Crystal  Symmetry  Theory  Gadolinium site moment [μ_B]
Na3GdI2Br4  C2  r2SCAN+rVV10  6.97